First-principles data

the gas-phase reaction In(iPr-amd)3 → In(iPr-amd)2 + iPr-amd (iPr-amd: N,N'-diisopropylacetamidinato) was studied in a collision-limit estimate on ωB97M-V//PBE0-D3(BJ) (remark: not checked against measurements), where its upper limit of log10 k∞ (k∞ in s⁻¹) at 200 °C equals -16.9, its upper limit of log10 k∞ (k∞ in s⁻¹) at 300 °C equals -10.1 and its upper limit of log10 k∞ (k∞ in s⁻¹) at 400 °C equals -5.3.

the reaction CH2CH* + O* → C2H2* + OH* on Rh(111) was studied in harmonic transition-state theory on rev-vdW-DF2 (remark: this method missed its lab check on barriers; a lower path, on which other bonds change too, may exist), where its lg(kf/s⁻¹) at 200 °C, site-normalised, unit coverages equals 2.0, its lg(kf/s⁻¹) at 300 °C, site-normalised, unit coverages equals 4.0, its lg(kf/s⁻¹) at 400 °C, site-normalised, unit coverages equals 5.3 and its log10(k_rev/s⁻¹) at 300 °C, per site at unit coverages equals 2.6.